Q: What does r²SCAN give for Pt<sub>2</sub>NiSn (space group #123)?
A: The D(E) averaged from about 0.2 eV below to about 0.2 eV above E<sub>F</sub> is 0.400 states/eV per atom, the average Fermi velocity is 2.358 10⁵ m/s, the Hill shear modulus is 78.14 GPa, the aggregate Young's modulus Y (VRH) is 208.7 GPa, the elastic constant C<sub>11</sub> is 294.7 GPa and the elastic constant C<sub>12</sub> is 169.3 GPa.